According to r2SCAN+rVV10, CuAu2TiSe4 (space group No. 11) has a formation energy of -0.37 eV/atom. At the DFT (r2SCAN) level, V2Cr3Si (space group P-3m1) shows a net magnetic moment of 0.37 μB/atom. At the r2SCAN+U level, CuFeRh2O5 (space group No. 36) shows a shear modulus of 37 GPa and a Young's modulus of 102 GPa. At the DFT (PBEsol) level, V2Fe4BeSi (space group No. 123) shows a formation energy of -0.49 eV/atom. According to DFT (r2SCAN), HoTi3Sn (space group No. 51) has a density of 6.69 g/cm³, an energy above competing phases of 22 meV/atom and a states at Fermi level of 0.68 per eV per atom. According to DFT (r2SCAN), HfZr2O6 (space group Pbca) has a density of 7.52 g/cm³, an energy above competing phases of 15 meV/atom and a cohesive energy of 7.61 eV/atom. At the diffusion Monte Carlo on cohesion (with LDA's fixed nodes, against r2SCAN) level, wurtzite BP shows a correction by diffusion Monte Carlo to the cohesive energy of -0.07 eV per atom. According to DFT (r2SCAN), CaCu3Ni2W2O12 (space group No. 201) has a density of 7.32 g/cm³, an energy above competing phases of 45 meV/atom and a cohesive energy of 5.42 eV/atom. At the a learned potential, Reuss's bound at 300 K, on a structure that the potential relaxed and DFT didn't level, Al6WO12 (space group No. 148) shows a Reuss bulk modulus at 300 K by a learned potential of 254.9 GPa. According to DFT (r2SCAN), Cr3Ni3Pd (space group No. 44) has a formation energy of 0.01 eV/atom. According to DFT (r2SCAN), Zr4Ta2Mn7 (space group No. 166) has a volume of 16.8 Å³/atom. At the r2SCAN+rVV10 level, BeAl2Ge2As4 (space group C2) shows a volume of 21.4 Å³/atom. According to r2SCAN+rVV10, PdGeAs2 (space group Pmc21) has a net magnetic moment of 0.00 μB/atom. At the PBEsol+DMFT at 600 K with J = 0 eV and a fixed double counting, paramagnetic level, TiFe2 (space group No. 139) (j: 0.0, double counting: fixed, bands: pbesol, kelvin: 600) shows a paramagnet's gap by DMFT of 0.0 eV, a mass enhancement by DMFT of 1.46, an electronic heat capacity coefficient γ by DMFT, per formula unit of 39.4 mJ/(mol K²), a paramagnet's largest lasting local moment along one axis by DMFT of 0.30 μB and a largest instantaneous local moment along one axis by DMFT of 1.47 μB. At the DFT (r2SCAN) level, CaCuNiTe3 (space group No. 63) shows a net magnetic moment of 0.00 μB/atom. According to DFT (r2SCAN), Ti4Mn4N (space group No. 166) has a formation energy of -0.54 eV/atom. According to DFT (r2SCAN), HfTi2(20-21) surface (space group No. 191) has a surface energy of 2.02 J/m2. According to r2SCAN+U+rVV10, WSeF2 (space group No. 63) has a volume of 19.1 Å³/atom. At the DFT (r2SCAN) level, BaZrNbSe5 (space group No. 1) shows a volume of 29.1 Å³/atom. According to DFT (r2SCAN), Ca2LaGaS5 (space group No. 11) has a density of 3.44 g/cm³, an energy above competing phases of 108 meV/atom and a cohesive energy of 4.79 eV/atom. According to r2SCAN+rVV10, CrVTe4 (space group No. 14) has a formation energy of -0.45 eV/atom. According to r2SCAN+U, SrMn3O4 (space group No. 62) has a net magnetic moment of 0.00 μB/atom. According to r2SCAN+rVV10, PNO5 (space group No. 9) has a net magnetic moment of 0.00 μB/atom. At the r2SCAN+U level, NiCr3O6 (space group No. 2) shows a largest atomic moment of 2.39 μB, a magnetisation of 0.00 T and a lead of parallel spins over the best other order of -26 meV per magnetic atom.